* adsorbed B2 on Ru(10-15): rev-vdW-DF2 (remark: some starts fell apart, so it may be short-lived) d(B_ads–Ru_surf), shortest 1.94 angstrom, d(B–B) in the adsorbate 1.63 angstrom